Calculated properties

compound	symmetry	case	functional	remark	E_f [eV]
cubic barium scandium niobium oxide (Ba4ScNb3O12)	Im-3m, cubic	neutral interstitial B atom, 40-site supercell, all Δμ = 0 relative to the elemental phases	SCAN+rVV10	doubtful: it includes the strain energy of another functional's geometry	4.17
CaMnNiP2	I-4m2	neutral Ca vacancy, 25-atom cell, from the pure elements	LDA	doubtful: it includes the strain energy of another functional's geometry	3.06
monoclinic ordered Cd0.625Zn0.375S0.875Te0.125	Cm, monoclinic	neutral S vacancy (site 5 of 5), 32-site supercell, all Δμ = 0 relative to the elemental phases	r2SCAN	-	2.88
tetragonal palladium indium bismuth telluride (Pd7InBi2Te2)	I4/mmm, tetragonal	neutral In on the Te site, 24-site supercell, all Δμ = 0 relative to the elemental phases	PET-OMAD-S (machine-learned potential)	-	-0.04
monoclinic hafnium titanium vanadium nitride (HfTi3VN5)	Cm, monoclinic	neutral Ti vacancy (site 2 of 3), 30-site supercell, all Δμ = 0 relative to the elemental phases	PET-OMat-S (machine-learned potential)	-	2.66
tetragonal potassium palladium hydride (K3PdH5)	P4/mbm, tetragonal	neutral Pd vacancy, 36-site supercell, all Δμ = 0 relative to the elemental phases	r2SCAN	-	3.62
Pd3Tl2S2	R-3m	neutral S vacancy, 28-atom cell, from the pure elements	LDA	doubtful: it includes the strain energy of another functional's geometry	2.89
MgPt3	Pm-3m	neutral Pt-on-Mg antisite, 32-atom cell, Pt-rich	mBEEF	doubtful: it includes the strain energy of another functional's geometry	0.07
trigonal scandium nickel gallium silicide (Sc3NiGa3Si2)	P31m, trigonal	neutral Si vacancy, 27-site supercell, all Δμ = 0 relative to the elemental phases	r2SCAN	-	1.25
monoclinic ordered Mg0.5Cd0.5Sn2O3	Cm, monoclinic	neutral Sn vacancy (site 4 of 4), 36-site supercell, all Δμ = 0 relative to the elemental phases	LDA	doubtful: it includes the strain energy of another functional's geometry	2.58
TaWSe3Te	Imm2	neutral W vacancy, 24-atom cell, from the pure elements	SG4	doubtful: it includes the strain energy of another functional's geometry	3.24
cubic Ag7Sn intermetallic	Fm-3m, cubic	neutral Ag vacancy (next to 10 Ag and 2 Sn), 32-atom simulation cell, Ag-rich chemical potentials	PET-OMAD-S (machine-learned potential)	-	0.70
tetragonal TaIr2Ga intermetallic	P4/mmm, tetragonal	neutral Ta vacancy, 32-site supercell, all Δμ = 0 relative to the elemental phases	PBEsol	-	3.60
tetragonal Pd12Ag3Cu intermetallic	P4/mmm, tetragonal	neutral Ag vacancy (site 1 of 2), 32-site supercell, all Δμ = 0 relative to the elemental phases	MACE-MPA-0 (machine-learned potential)	-	1.38
trigonal Nb2CuCS2	P3m1, trigonal	neutral native S interstitial, 24-site supercell, all Δμ = 0 relative to the elemental phases	PBEsol	-	2.74
tetragonal tantalum phosphide (TaP)	I4_1md, tetragonal	neutral interstitial Al atom, 36-atom simulation cell, P-rich chemical potentials	rev-vdW-DF2	doubtful: it includes the strain energy of another functional's geometry	3.59
hexagonal SrZn3Ga2 intermetallic	P6/mmm, hexagonal	neutral Ga vacancy, 36-site supercell, all Δμ = 0 relative to the elemental phases	MACE-MPA-0 (machine-learned potential)	-	0.34
monoclinic lithium magnesium ruthenium oxide (Li2MgRuO4)	P2/m, monoclinic	neutral Ru vacancy, 32-site supercell, all Δμ = 0 relative to the elemental phases	PBEsol	-	2.84
monoclinic gallium titanium oxide (Ga2Ti2O7)	P2_1/c, monoclinic	neutral Ti vacancy, 44-site supercell, all Δμ = 0 relative to the elemental phases	r2SCAN	doubtful: it includes the strain energy of another functional's geometry	13.51
orthorhombic ordered In0.5Ga0.5P0.75As0.25	Amm2, orthorhombic	neutral Ga vacancy (next to 2 As and 2 P), 32-site supercell, all Δμ = 0 relative to the elemental phases	PBEsol	doubtful	3.53
trigonal barium gold germanide (Ba2Au6Ge3)	P31m, trigonal	neutral Ge vacancy, 33-site supercell, all Δμ = 0 relative to the elemental phases	HSE06	doubtful: it includes the strain energy of another functional's geometry	0.38
trigonal yttrium scandium sulfide (YSc2S3)	P-3m1, trigonal	neutral Y vacancy, 24-site supercell, all Δμ = 0 relative to the elemental phases	LDA	doubtful: it includes the strain energy of another functional's geometry	1.91
orthorhombic ordered Sr0.75Ca0.25FeO3	Amm2, orthorhombic	neutral O vacancy (site 5 of 5), 40-site supercell, all Δμ = 0 relative to the elemental phases	HSE06	doubtful: it includes the strain energy of another functional's geometry	-0.06
rhombohedral La2PtAl3 intermetallic	R-3m, rhombohedral	neutral interstitial N atom, 24-site supercell, all Δμ = 0 relative to the elemental phases	LDA	doubtful: it includes the strain energy of another functional's geometry	-1.53